Simulation summary

NdTeI in R-3m / GGA-PBE (remark: 4f moments left out) / net magnetic moment: 0.0 μB/atom
KPdCrF6 in F-43m / r²SCAN+U+rVV10 / net magnetic moment: 0.6 μB/atom
Sn3O4 in P2_1/c / r²SCAN+rVV10 / net magnetic moment: 0.0 μB/atom
GeAs in C2 / r²SCAN+rVV10 / net magnetic moment: 0.0 μB/atom
CaBe2N2 in I4/mmm / r²SCAN / net magnetic moment: 0.0 μB/atom
Li2SrSnSe4 in I-42m / GGA-PBE / net magnetic moment: 0.0 μB/atom
K2AgCuF6 in P2_1/c / r²SCAN / net magnetic moment: 0.0 μB/atom
CsScCrF6 in I-4m2 / r²SCAN+U (remark: the magnetic order is undecided) / net magnetic moment: 0.0 μB/atom
ordered TaTe0.5Se1.5 in R3m / rev-vdW-DF2 (remark: the magnetic order is undecided) / net magnetic moment: 0.0 μB/atom
TaGa3 in I4/mmm / GGA-PBE / net magnetic moment: 0.0 μB/atom
EuMgSiO4 in I-4 / r²SCAN / net magnetic moment: 1.0 μB/atom
(H3O)HPCl3 in P1 / r²SCAN+D4 / net magnetic moment: 0.0 μB/atom
LiCo5 in Cmmm / r²SCAN / net magnetic moment: 1.5 μB/atom
CaNi(CN)2 in R3m / r²SCAN+rVV10 / net magnetic moment: 0.0 μB/atom
CsPbTaO4 in Pnma / HSEsol / net magnetic moment: 0.0 μB/atom
(N2O)(Br2) in P2_1 / r²SCAN+rVV10 / net magnetic moment: 0.0 μB/atom